formula & case & functional & remark & result \\
\hline
gas-phase electron–NHBr collision process yielding the NH⁺ fragment ion, a neutral Br atom and 2 free electrons & - & PBE0-D3(BJ)//ωB97X-D3(BJ) & not checked against measurements; a ground state's spin is unsure & Eth (thermochemical, 0 K) 15.94 eV \\
clean (100) surface of TiN & MoCl5 adsorbed on a full inhibitor layer of 1-hexyne (bound by BuCCH → C6H9* + ½ H2; 5.6 per nm²), less one molecule per cell,, 1.78 nm² periodic slab model & optB88-vdW//r2SCAN+rVV10 & not checked against measurements; the adsorbed precursor is ionized, so this holds only at about one per cell & molecular adsorption energy (negative if bound) -1.60 eV \\
amorphous In-Ga-Zn oxide (In:Ga:Zn = 2:1:1) & In atom (bonded to 6 O; to 4 O without the defect; 3.04 Å from the defect) at interstitial H (charge -1; as a hydroxyl; nearest metals Zn at 2.3 Å, In at 2.6 Å, In at 2.7 Å, In at 3.0 Å and In at 3.0 Å) & r²SCAN & not checked against measurements; a learned potential made the glass; it may ionize in a larger cell; metals trap two of the electrons, and in HSE06 such forms are almost never as stable as charge +1; without the cell's charged background, about 0.2 eV higher per unit of positive charge; with the core hole its sign may differ & In 1s binding energy shift in the initial-state approximation, relative to the In mean in the pristine film -0.32 eV; initial-state indium 1s core-electron binding energy minus that of the same atom without the defect -0.52 eV \\
gaseous SiI2⁻ & doublet, anion of: diiodosilylene & ωB97X-D3(BJ) & - & zero-point energy 0.041 eV \\
interstitial C at the (101) twin boundary in C54 TiSi2 & one solute atom per 0.80 nm², Miller indices for the setting with short a, intermediate b and long c & RPBE & not checked against measurements & ground-state-site segregation energy from an interstitial site in bulk TiSi2 (negative if energetically favourable) -1.00 eV \\
(111) surface of silicon with every outermost atom terminated by a single hydrogen atom & etch step (*Si)3Si• + Br2(g) → (*Si)3SiBr + Br(g) (the dangling bond taking Br from Br2), lateral cell size: 1.15 nm² & HSE06-D3(BJ)//r2SCAN+rVV10 & not checked against measurements; its electronic state is in doubt; without the halogen atom's spin-orbit coupling & ΔE_rxn from isolated reactants to adsorbed products (before desorption) -1.99 eV \\
clean NiSi(010) surface (indexed in Pnma with b as the shortest axis) & P atom (bonded to 3 H, and to Ni of the surface) of intact adsorbed PH3, surface coverage 0.89 nm⁻² & RPBE ΔSCF on r2SCAN+rVV10 geometries & not checked against measurements; the thin slab distorts; the surface is metastable, as it has a lower form; at best metastable, as a reacted form is lower & phosphorus 2p3/2 core-electron binding energy shift (ΔCEBE) from P bonded to 3 H in gaseous PH3, after addition of the work function of the surface without adsorbate -1.67 eV \\
interstitial H near the interface of HfO2/SiO2 on Si(110) & 0.1 Å into the amorphous SiO2 from interface 3, the second interface of SiO2 with HfO2, bonded to 1 O at charge +1, bonded to 2 Hf at charge -1 & TASK & one site in one model; shallow levels aren't counted & equilibrium charge state at EF = E_VBM of Si 1 e; stable charge state at the Si CBM -1 e \\